DFT results

Calculations on NaInTe$_2$ [I4/mcm] with r2SCAN meta-GGA yield a formation energy per atom of -0.75 eV per atom.